Calculations on Ca2RhPdN (P4/mmm) with r2SCAN yield a 4d orbital population per Rh atom (occupied states) of 8.0, a centre of gravity of the occupied Rh 4d states with respect to the Fermi energy of -2.73 eV, a 4d orbital population per Pd atom (occupied states) of 9.7, a centre of gravity of the occupied Pd 4d states with respect to the Fermi energy of -2.15 eV, a 2p orbital population per N atom (occupied states) of 4.3 and a centre of gravity of the occupied N 2p states with respect to the Fermi energy of -4.53 eV.
Calculations on orthorhombic La3Pd2Al9 (#71) with r2SCAN yield a 3p orbital population per Al atom (occupied states) of 2.2 and a centre of gravity of the occupied Al 3p states with respect to the Fermi energy of -2.91 eV.
With r2SCAN, we obtain for calcite-type strontium carbonate (#167) a 2p orbital population per C atom (occupied states) of 1.4, a C 2p-band center vs. VBM (occupied states) of -5.79 eV, a 2p orbital population per O atom (occupied states) of 4.9 and an O 2p-band center vs. VBM (occupied states) of -2.94 eV.
Calculations on monoclinic TlLaOSe (#12) with r²SCAN+rVV10 yield a 6s orbital population per Tl atom (occupied states) of 1.7, a Tl 6s-band center vs. VBM (occupied states) of -4.96 eV, a 6p orbital population per Tl atom (occupied states) of 1.0, a Tl 6p-band center vs. VBM (occupied states) of -2.93 eV, a 5d orbital population per La atom (occupied states) of 1.3 and a La 5d-band center vs. VBM (occupied states) of -3.16 eV.
Calculations on tetragonal Sr2Ni3PdGe4 (#115) with r2SCAN yield a 3d orbital population per Ni atom (occupied states) of 8.9, a centre of gravity of the occupied Ni 3d states with respect to the Fermi energy of -1.86 eV, a 4d orbital population per Pd atom (occupied states) of 9.3, a centre of gravity of the occupied Pd 4d states with respect to the Fermi energy of -3.72 eV, a 4s orbital population per Ge atom (occupied states) of 1.6 and a centre of gravity of the occupied Ge 4s states with respect to the Fermi energy of -8.72 eV.
Calculations on tetragonal MnPd9Pt2 (#123) with r2SCAN yield a 3d orbital population per Mn atom (occupied states) of 5.4, a centre of gravity of the occupied Mn 3d states with respect to the Fermi energy of -2.77 eV, a 4d orbital population per Pd atom (occupied states) of 9.3, a centre of gravity of the occupied Pd 4d states with respect to the Fermi energy of -2.67 eV, a 5d orbital population per Pt atom (occupied states) of 9.0 and a centre of gravity of the occupied Pt 5d states with respect to the Fermi energy of -2.90 eV.
Calculations on monoclinic AuVTe4 (#10) with r²SCAN+rVV10 yield a 5p orbital population per Te atom (occupied states) of 4.3 and a centre of gravity of the occupied Te 5p states with respect to the Fermi energy of -3.01 eV.
Calculations on hexagonal Th7Fe3 (#186) with r2SCAN yield a 6d orbital population per Th atom (occupied states) of 2.9, a centre of gravity of the occupied Th 6d states with respect to the Fermi energy of -1.79 eV, a 5f orbital population per Th atom (occupied states) of 0.5, a centre of gravity of the occupied Th 5f states with respect to the Fermi energy of -1.16 eV, a 3d orbital population per Fe atom (occupied states) of 6.9 and a centre of gravity of the occupied Fe 3d states with respect to the Fermi energy of -1.61 eV.
With r2SCAN, we obtain for tetragonal VFeCo2 (#123) a 3d orbital population per V atom (occupied states) of 3.9, a centre of gravity of the occupied V 3d states with respect to the Fermi energy of -2.68 eV, a 3d orbital population per Fe atom (occupied states) of 6.8, a centre of gravity of the occupied Fe 3d states with respect to the Fermi energy of -2.92 eV, a 3d orbital population per Co atom (occupied states) of 7.9 and a centre of gravity of the occupied Co 3d states with respect to the Fermi energy of -2.39 eV.
Calculations on orthorhombic NdAuAs2 (#62) with r2SCAN yield a 5d orbital population per Nd atom (occupied states) of 2.2, a 5d orbital population per Au atom (occupied states) of 9.7, a centre of gravity of the occupied Au 5d states with respect to the Fermi energy of -4.56 eV, a 4s orbital population per As atom (occupied states) of 1.6, a centre of gravity of the occupied As 4s states with respect to the Fermi energy of -10.94 eV and a 4p orbital population per As atom (occupied states) of 3.6.
Calculations on orthorhombic K2TlF5 (#62) with r2SCAN yield a 3p orbital population per K atom (occupied states) of 6.0, a K 3p-band center vs. VBM (occupied states) of -9.17 eV, a 6s orbital population per Tl atom (occupied states) of 0.7, a Tl 6s-band center vs. VBM (occupied states) of -4.07 eV, a 6p orbital population per Tl atom (occupied states) of 0.5 and a Tl 6p-band center vs. VBM (occupied states) of -2.02 eV.
Calculations on monoclinic Pd2Cu2Ag2Au (#12) with r2SCAN yield a 5d orbital population per Au atom (occupied states) of 9.8 and a centre of gravity of the occupied Au 5d states with respect to the Fermi energy of -4.60 eV.
With r2SCAN, we obtain for rhombohedral Sc3TiTa3N8 (#166) a 2p orbital population per N atom (occupied states) of 4.2 and a centre of gravity of the occupied N 2p states with respect to the Fermi energy of -4.91 eV.
Calculations on WMoF6 (R-3) with r²SCAN+U yield a 5d orbital population per W atom (occupied states) of 3.8, a W 5d-band center vs. VBM (occupied states) of -2.40 eV, a 4d orbital population per Mo atom (occupied states) of 3.8, a Mo 4d-band center vs. VBM (occupied states) of -3.12 eV, a 2p orbital population per F atom (occupied states) of 5.6 and a F 2p-band center vs. VBM (occupied states) of -5.40 eV.
With r2SCAN, we obtain for monoclinic Pd4Te3Se2 (#12) a 4p orbital population per Se atom (occupied states) of 4.5 and a centre of gravity of the occupied Se 4p states with respect to the Fermi energy of -3.53 eV.
With r2SCAN, we obtain for tetragonal ordered YTiGe0.5Si0.5 (#99) a 4p orbital population per Ge atom (occupied states) of 3.3, a centre of gravity of the occupied Ge 4p states with respect to the Fermi energy of -2.33 eV, a 3p orbital population per Si atom (occupied states) of 3.3 and a centre of gravity of the occupied Si 3p states with respect to the Fermi energy of -2.33 eV.